Simulation summary

At the DFT (LDA) level, Re4S3Se3Te2 (space group P3m1) (remark: doubtful: it includes the strain energy of another functional's geometry) shows a ΔEf of -0.14 eV/atom.
At the DFT-PBE level, HgMg2Ba3B3O9F3 (space group R3) shows a ΔEf of -2.70 eV/atom.
According to DFT-PBE, Hf4Zr3Mn (space group Pmm2) has a ΔEf of 0.08 eV/atom.
According to r²SCAN+rVV10, AsVSe4 (space group P-6m2) has a ΔEf of -0.30 eV/atom.